Calculated properties

Crystal, Space group, Theory, Result
LaMnRu, #74, r2SCAN, volume 20.1 Å³/atom
BaAg2Bi2, #11, r²SCAN+rVV10, bare intraband plasma frequency ħω_p 3.81 eV; minimum unscreened plasma energy over polarizations 1.57 eV; energy of the lowest-lying plasmon 10.64 eV; total solar absorptance of an opaque surface 50 %; VLT (10 nm film) 29 %; hyperbolic window width 0.38 eV
MgIn3Sn3, #148, r2SCAN, DOS(EF) 0.48 per eV per atom
Ni2CuZn5, #139, r2SCAN, volume 12.3 Å³/atom
KAuI3, #14, r²SCAN+SOC, spin-orbit-induced spin splitting in the valence band 0.00 meV; valence-band spin-splitting coefficient α 0.00 eV Å; conduction-band spin splitting Δc 0.00 meV; spin-splitting parameter α of the conduction band 0.00 eV Å
Rh4GaSb, Cmcm, r2SCAN, "resistivity × MFP, worst axis 28.8 ×10⁻¹⁶ Ω m²"
Cu2Te2O5Cl2, #81, r²SCAN+U, abs(m_spin) on Cu (SOC) 0.68 μ_B
Ta3SbS8, #186, r2SCAN, 450 nm reflectance 35 %; 550 nm reflectance 30 %; 633 nm reflectance 37 %; 650 nm reflectance 36 %
RbCuZnF6, #74, r2SCAN, hole effective mass along a 1.1 m_e; hole effective mass along c 3.9 m_e; effective mass of holes in the b direction 7.8 m_e
La2OS2, #72, HSE06, theoretical min. direct gap 2.19 eV; theoretical band-gap energy (incl. SOC) 1.88 eV
ScMgGa, #194, r2SCAN, distance between the nearest scandium and gallium atoms 2.75 Å; shortest Mg–Mg distance 2.94 Å
AgZnGaF6, P-31c, r2SCAN, conduction-band effective mass 0.50 m_e
Ca6As2ON, #123, r2SCAN, As 4s electron count per atom (filled states) 1.8; centroid of the occupied As 4s PDOS (EF = 0) -11.76 eV; As 4p electron count per atom (filled states) 4.9; centroid of the occupied As 4p PDOS (EF = 0) -3.75 eV; O 2p electron count per atom (filled states) 5.4; centroid of the occupied O 2p PDOS (EF = 0) -6.37 eV
ZnInAsSe, #160, r²SCAN+rVV10, electron density-of-states effective mass 0.070 m_e; Nc at 300 K 4.6e+17 per cm³; splitting between the lowest and second-lowest conduction bands 1.20 eV; hole mass 0.42 m_e; density of states effective mass of holes 1.0 m_e; valence band effective density of states Nv at 300 K 2.6e+19 per cm³
La2Ag4InAl3, #115, r2SCAN, imaginary part of the interband dielectric function at 0.5 eV 61; imaginary part of the interband dielectric function at 0.75 eV 35; imaginary part of the interband dielectric function at 1 eV 24; imaginary part of the interband dielectric function at 1.25 eV 20; imaginary part of the interband dielectric function at 1.5 eV 14; imaginary part of the interband dielectric function at 2 eV 14
Y2MnFe, #160, r2SCAN, mean Mn spin magnetic moment including the spin polarization it induces 1.93 μ_B; mean Fe spin magnetic moment including the spin polarization it induces 1.38 μ_B
CaCo(SeO4)2, #148, r²SCAN+U, ab-plane effective electron mass 0.46 m_e; me* along c 0.58 m_e
Hf2MnAl3, #166, r2SCAN, DOS(EF) 0.67 per eV per atom
weberite Na2MnGaF7, -, r²SCAN+U, electron density-of-states effective mass 0.55 m_e; Nc at 300 K 1e+19 per cm³; energy offset of the next same-spin conduction band 0.30 eV; density of states effective mass of holes 19 m_e; valence band effective density of states Nv at 300 K 2.1e+21 per cm³; spacing between the uppermost valence band and the next one of like spin 0.01 eV
SrNi2(PO4)2, #148, r²SCAN+U, elastic stiffness C11 223 GPa; elastic stiffness C12 82.3 GPa; elastic stiffness C13 45.9 GPa; elastic stiffness C33 76.3 GPa; elastic stiffness C44 51.6 GPa; elastic stiffness C14 -2.8 GPa
Sr6N3HI2, P-3m1, r²SCAN+rVV10 shifted to the HSE06 gap, long-wavelength refractive index 2.22; ion-clamped dielectric constant 4.92; n at 589 nm 2.37; double refraction at long wavelengths 0.064; double refraction for 589 nm light 0.090; Abbe value 9.4
ZrNiRhZn, #216, r2SCAN, bare intraband plasma frequency ħω_p 4.99 eV; energy of the lowest-lying plasmon 8.76 eV; total solar absorptance of an opaque surface 44 %; VLT (10 nm film) 26 %; average interband dielectric loss factor ε″ over the 800–2500 nm band 26
Ba2GaSn2, C2/m, r2SCAN, "resistivity × MFP, worst axis 105 ×10⁻¹⁶ Ω m²"
Na2InPuBr6, #146, r²SCAN+rVV10 shifted to the HSE06 gap, long-wavelength refractive index 1.83; ion-clamped dielectric constant 3.37; n at 589 nm 1.89; double refraction at long wavelengths 0.011; double refraction for 589 nm light 0.011; direct absorption onset at α = 1 μm⁻¹ 2.89 eV
Rh2GeP, #14, r2SCAN, real permittivity ε′ at 633 nm 16; imaginary permittivity ε″ at 633 nm 23
TiVMoIr, #216, r2SCAN, B0 248 GPa
Hf2MnPt, #123, r2SCAN, on-site magnetic moment m_Hf -0.33 μ_B; on-site magnetic moment m_Mn 3.13 μ_B; on-site magnetic moment m_Pt 0.10 μ_B
C24H26N2O14Zn2, #2, r²SCAN+rVV10, bulk/shear modulus ratio 2.84; longitudinal wave velocity 4.56 km/s; transverse acoustic velocity 2.23 km/s; Debye velocity 2.51 km/s; characteristic Debye temperature Θ 356 K; minimum lattice thermal conductivity 1.1 W/m-K
WMo2Te2Se4, #156, r²SCAN+rVV10, W 5d electron count per atom (filled states) 5.0; occupied W 5d band centre relative to the VBM -3.33 eV; Mo 4d electron count per atom (filled states) 5.4; occupied Mo 4d band centre relative to the VBM -2.76 eV; Te 5s electron count per atom (filled states) 1.8; occupied Te 5s band centre relative to the VBM -11.32 eV
(Cl3)(AsF6), #14, r²SCAN+SOC, spin-orbit-induced spin splitting in the valence band 0.00 meV; valence-band spin-splitting coefficient α 0.00 eV Å; conduction-band spin splitting Δc 0.00 meV; spin-splitting parameter α of the conduction band 0.00 eV Å
Sc4Ni2RhIn, #166, r2SCAN, logarithmic volume derivative of the magnetic moment 3.19; bulk modulus (K) 106 GPa
PtAg4Au, #123, r2SCAN, mean net atomic charge of Pt from Bader analysis -0.31 e; mean net atomic charge of Ag from Bader analysis 0.13 e; mean net atomic charge of Au from Bader analysis -0.22 e